Calculated properties

orthorhombic Sr2Ca3Mg2 (space group #65) by DFT-r2SCAN -> density ρ 2.02 g/cm3
orthorhombic Ba2LaInS5 (space group #36) by r²SCAN+rVV10 -> density ρ 4.61 g/cm3